1. WAlO4 [No. 65]: HSE06 hybrid DFT D(E) averaged from about 0.4 eV below to about 0.4 eV above EF 0.062 states/eV per atom
2. La2Ir2Cu [No. 12]: HISS D(E) averaged from about 0.4 eV below to about 0.4 eV above EF 0.428 states/eV per atom
3. HfNb2Ti3C6 [C2/m], neutral Ti-on-Nb antisite, 36-atom cell: HSE12s D(E) averaged from about 0.4 eV below to about 0.4 eV above EF 0.192 states/eV per atom
4. Sc4GeCBi [No. 11]: r²SCAN+SOC D(E) averaged from about 0.4 eV below to about 0.4 eV above EF 0.595 states/eV per atom
5. Ni4AuIn [No. 216], Hg substituting for Au, 1 out of 4: HSE06 hybrid DFT (remark: not the ground state; doubtful) D(E) averaged from about 0.4 eV below to about 0.4 eV above EF 0.647 states/eV per atom
6. La3Ti4O12 [No. 38], neutral La-site vacancy (site 1 of 3), 38-atom simulation cell: r²SCAN+D3(BJ) D(E) averaged from about 0.4 eV below to about 0.4 eV above EF 0.389 states/eV per atom
7. Zr4SnSe5Te5 [No. 156], Sb substituting for Te (site 5 of 5), 1 out of 15: HSE06+D3(BJ) D(E) averaged from about 0.4 eV below to about 0.4 eV above EF 0.188 states/eV per atom
8. WMoIrRh [No. 47], neutral W-site vacancy, 32-atom simulation cell: DFT (PBEsol) D(E) averaged from about 0.4 eV below to about 0.4 eV above EF 0.706 states/eV per atom
9. Hf4Nb2TiC7 [No. 44]: HSE06 hybrid DFT D(E) averaged from about 0.4 eV below to about 0.4 eV above EF 0.192 states/eV per atom
10. AgRh5Se8 [No. 216], Te substituting for Se (next to 4 Rh), doped with 12.5% tellurium: WC D(E) averaged from about 0.4 eV below to about 0.4 eV above EF 0.530 states/eV per atom
11. LaYAsSb [No. 160], neutral Y antisite on the La site, 28-atom simulation cell: TASK D(E) averaged from about 0.4 eV below to about 0.4 eV above EF 0.052 states/eV per atom
12. La2Ir3NiP4 [No. 115]: vdW-DF-C09 D(E) averaged from about 0.4 eV below to about 0.4 eV above EF 0.554 states/eV per atom
13. V2Pd [P4/nmm]: DFT (PBEsol) D(E) averaged from about 0.4 eV below to about 0.4 eV above EF 0.944 states/eV per atom
14. CaPtP [No. 187], Ag substituting for Pt, doped with 25% silver: r2SCAN meta-GGA D(E) averaged from about 0.4 eV below to about 0.4 eV above EF 0.310 states/eV per atom
15. FePd5Au2 [No. 139], Cr substituting for Fe, 1 out of 4: HISS D(E) averaged from about 0.4 eV below to about 0.4 eV above EF 0.377 states/eV per atom, spin polarisation of the electronic states near the Fermi level -19.20 %, largest atomic spin magnetic moment 3.926 μB
16. BaZnIn [No. 12], neutral interstitial Zn, 24-atom simulation cell: HSE06 hybrid DFT D(E) averaged from about 0.4 eV below to about 0.4 eV above EF 0.493 states/eV per atom
17. Ag2FeCuAs2O8 [P-4]: optB86b-vdW D(E) averaged from about 0.4 eV below to about 0.4 eV above EF 0.323 states/eV per atom, spin polarisation of the electronic states near the Fermi level -34.49 %, largest atomic spin magnetic moment 3.662 μB
18. MgAu5Ag2 [No. 12]: DFT-LDA D(E) averaged from about 0.4 eV below to about 0.4 eV above EF 0.286 states/eV per atom
19. AgIn2 [No. 225], neutral N interstitial defect, 24-atom simulation cell: HISS D(E) averaged from about 0.4 eV below to about 0.4 eV above EF 0.316 states/eV per atom
20. MgWRh6 [P4/mmm]: DFT-LDA D(E) averaged from about 0.4 eV below to about 0.4 eV above EF 0.868 states/eV per atom
21. Sc4AuGa3 [No. 123], Pt substituting for Au, 1 out of 4: r2SCAN meta-GGA D(E) averaged from about 0.4 eV below to about 0.4 eV above EF 0.577 states/eV per atom
22. Hf5Te4 [No. 87], In substituting for Hf (13-fold site), 1 out of 15: vdW-DF-cx D(E) averaged from about 0.4 eV below to about 0.4 eV above EF 0.554 states/eV per atom
23. MoPd12 [No. 204], neutral interstitial Mo, 26-atom simulation cell: r2SCAN meta-GGA D(E) averaged from about 0.4 eV below to about 0.4 eV above EF 0.939 states/eV per atom
24. CrNbCN [No. 123], O substituting for N, 1 out of 8: DFT (PBEsol) D(E) averaged from about 0.4 eV below to about 0.4 eV above EF 0.398 states/eV per atom, total spin magnetic moment of the cell 0.000 μB, largest atomic spin magnetic moment 2.195 μB
25. Ba2CuO4 [No. 139]: HSE06 hybrid DFT (remark: doubtful: the average over energy may be far from the value at the Fermi level itself, and can even change the other way) D(E) averaged from about 0.4 eV below to about 0.4 eV above EF 0.152 states/eV per atom
26. Ag2Cu [P3m1], Pt substituting for Ag (site 6 of 6), 1 in 24: HSEsol D(E) averaged from about 0.4 eV below to about 0.4 eV above EF 0.220 states/eV per atom
27. MoRu5 [No. 187]: DFT (PBEsol) D(E) averaged from about 0.4 eV below to about 0.4 eV above EF 0.910 states/eV per atom
28. Nb2Pt9Al [No. 123], neutral Pt-site vacancy (site 1 of 4), 24-atom simulation cell: r2SCAN meta-GGA D(E) averaged from about 0.4 eV below to about 0.4 eV above EF 0.607 states/eV per atom
29. Sr4Nb3O10 [No. 139]: HSE12s D(E) averaged from about 0.4 eV below to about 0.4 eV above EF 0.180 states/eV per atom
30. CuIn2Bi2 [No. 15], neutral interstitial In, 30-atom simulation cell: r2SCAN meta-GGA D(E) averaged from about 0.4 eV below to about 0.4 eV above EF 0.382 states/eV per atom
31. cubic Laves phase ZrMo2: DFT-LDA D(E) averaged from about 0.4 eV below to about 0.4 eV above EF 0.651 states/eV per atom
32. CrRh7 [Fm-3m], neutral Rh-on-Cr antisite, 32-atom cell: DFT (PBEsol) D(E) averaged from about 0.4 eV below to about 0.4 eV above EF 1.198 states/eV per atom, spin polarisation of the electronic states near the Fermi level 9.34 %, total spin magnetic moment of the cell 4.314 μB, largest atomic spin magnetic moment 1.976 μB